Simulation summary

one Cl atom on free-standing monolayer h-BN with a single B vacancy whose 3 rim atoms are replaced by O (where it lands) was studied in r2SCAN+rVV10, where its wavenumber of the guest's highest vibration in the harmonic approximation (sheet immobilised) equals 148 cm^-1. one Cl atom on suspended 1H-WSe2 monolayer with a closest-spaced top–bottom pair of Se vacancies (at the top of the permeation barrier) was studied in r2SCAN+rVV10 (remark: bonds of the sheet break open), where its wavenumber of the guest's highest vibration in the harmonic approximation (sheet immobilised) equals 468 cm^-1, its harmonic vib. freq. of the guest (2nd highest, frozen host) equals 333 cm^-1 and its guest-only harmonic frequency, 3rd highest mode (sheet fixed, imaginary shown negative) equals -136 cm^-1. one Br atom on free-standing graphene with a single C vacancy whose 3 rim atoms are replaced by N (at its landing spot on the sheet) was studied in r2SCAN+rVV10 (remark: within the noise), where its harmonic vib. freq. of the guest (2nd highest, frozen host) equals 77 cm^-1 and its wavenumber of the guest's 3rd highest vibration in the harmonic approximation (sheet immobilized) equals 72 cm^-1. Within r2SCAN+rVV10, one NH3 molecule on free-standing monolayer h-BN with a 13-atom hole (the three rings about one B) whose 9 rim atoms each carry one H (at the top of the permeation barrier) is found to have a 7th highest harmonic vibrational frequency of the guest with the sheet fixed of 247 cm^-1, a 8th highest harmonic vibrational frequency of the guest with the sheet fixed of 135 cm^-1 and a 9th highest harmonic vibrational frequency of the guest with the sheet fixed of 101 cm^-1. a single Cl atom on a freestanding 1H-MoS2 monolayer with one S vacancy in the top surface (at the top of the permeation barrier) was studied in r2SCAN+rVV10 (remark: bonds of the sheet break open; new bonds form within the sheet; the guest pulls one of the sheet's atoms from its place), where its wavenumber of the guest's highest vibration in the harmonic approximation (sheet immobilised) equals 382 cm^-1, its harmonic vib. freq. of the guest (2nd highest, frozen host) equals 353 cm^-1 and its wavenumber of the guest's 3rd highest vibration in the harmonic approximation (sheet immobilized) equals 105 cm^-1.